Simulation summary

Compound & Symmetry & System & Method & Remark & Substitution energy E$_{sub}$ [eV] \\
\hline
monoclinic Pb$_3$S$_4$Sn & P2$_1$/m & Sb substituting for Pb (site 2 of 3), 1/12 substitution & LDA & doubtful: it includes the strain energy of another functional's geometry & 1.0 \\
Ni2PTe2 & P63/mmc & Pt substituting for Ni, 1 in 12 & HSE06+D3(BJ) & - & 0.1 \\